Computed values

r2SCAN+rVV10 predicts that VBa2Sb2 (Ibam) has a site magnetic moment (max.) of 2.56 μB, a magnetisation μ_0M of 0.19 T, an unsigned degree of spin polarisation at E_F of 100 % and an energetic preference for ferromagnetism over the lowest-lying alternative ordering of 9.6 meV per magnetic atom.
r2SCAN predicts that Mn4SbAs (P4mm) has a density of 6.64 g/cm3, a decomposition energy (negative if stable) of 24 meV atom⁻¹, a cohesive energy per atom of 3.30 eV atom⁻¹ and a DOS at E_F of 0.44 per eV per atom.